DFT results

DFT (r2SCAN) gives La3B2N5 [P21/c] a net spin moment of 0.00 Bohr magnetons per atom.
DFT (r2SCAN) gives cubic double perovskite Ba2YbTaO6 (remark: the magnetic order is undecided) a net spin moment of 0.10 Bohr magnetons per atom.
HSE06+D3 gives the rubidium indium telluride RbInTe2 [I4/mcm, tetragonal] a net spin moment of 0.00 Bohr magnetons per atom.
hybrid DFT (HSE06) gives the dysprosium vanadium oxide Dy2V2O7 [Fd-3m, cubic] (remark: 4f moments left out) a net spin moment of 0.18 Bohr magnetons per atom.
r²SCAN+rVV10 gives MgCd2ZnS4 [I-4] a net spin moment of 0.00 Bohr magnetons per atom.
DFT (r2SCAN) gives the lutetium nickel arsenide Lu2Ni12As7 [P-6, hexagonal] a net spin moment of 0.00 Bohr magnetons per atom.
DFT (r2SCAN) gives the zinc tantalum nitride Zn2TaN3 [Cmc21, orthorhombic] a net spin moment of 0.00 Bohr magnetons per atom.
r²SCAN+rVV10 gives CdP2 [Pna21] a net spin moment of 0.00 Bohr magnetons per atom.
hybrid DFT (HSE06) gives AlSiO3 [P-31m, trigonal] a net spin moment of 0.00 Bohr magnetons per atom.
DFT (r2SCAN) gives the strontium lutetium platinum phosphide Sr2LuPt7P3 [I-4m2, tetragonal] a net spin moment of 0.00 Bohr magnetons per atom.
DFT (r2SCAN) gives the yttrium nickel germanide Y2NiGe6 [Amm2, orthorhombic] a net spin moment of 0.00 Bohr magnetons per atom.
hybrid DFT (HSE06) gives La(CN2)Cl [P21/m, monoclinic] a net spin moment of 0.00 Bohr magnetons per atom.
hybrid DFT (HSE06) predicts that the mercury zinc sulfide Hg2ZnS3 [Cmc21, orthorhombic] has a net spin moment of 0.00 Bohr magnetons per atom.
DFT (r2SCAN) predicts that the indium tin selenide In2SnSe [I-42d, tetragonal] has a net spin moment of 0.00 Bohr magnetons per atom.
r²SCAN+rVV10 gives CdMnAl4S8 [P-4] a net spin moment of 0.00 Bohr magnetons per atom.
r²SCAN+rVV10 predicts that the palladium selenide Pd5Se8 [F-43m, cubic] has a net spin moment of 0.00 Bohr magnetons per atom.
hybrid DFT (HSE06) gives Cd2ZnS3 [Cmc21] a net spin moment of 0.00 Bohr magnetons per atom.
r²SCAN+rVV10 predicts that ordered Mg0.2Zn0.8Te [I-4, tetragonal] has a net spin moment of 0.00 Bohr magnetons per atom.
r²SCAN+rVV10 predicts that the sodium mercury sulfide Na2HgS2 [P21/c, monoclinic] has a net spin moment of 0.00 Bohr magnetons per atom.
hybrid DFT (HSE06) gives the calcium lanthanum oxide Ca2La2O5 [Cmce, orthorhombic] a net spin moment of 0.00 Bohr magnetons per atom.
DFT (r2SCAN) predicts that NaSr4B3N6 [Im-3m, cubic] has a net spin moment of 0.00 Bohr magnetons per atom.
DFT (r2SCAN) gives the zirconium tantalum nitride ZrTa2N [I4/mmm, tetragonal] a net spin moment of 0.00 Bohr magnetons per atom.
hybrid DFT (HSE06) gives the lead titanium oxide Pb2Ti3O8 [C2/m, monoclinic] a net spin moment of 0.00 Bohr magnetons per atom.
DFT (r2SCAN) gives BaRu2Ge2 [Fddd] a net spin moment of 0.00 Bohr magnetons per atom.